BiBr6Rh, neutral Bi vacancy (V(Bi)) in a sheet, 32-atom host supercell by r²SCAN+D3(BJ) → total magnetization of the cell 3 μ_B, maximum site-projected spin moment 0.338 μ_B
Al4CuMo in P4/mmm, Mo-site Cr (Cr(Mo)), 1 of 4 replaced by r2SCAN (remark: doubtful) → total magnetization of the cell 1.562 μ_B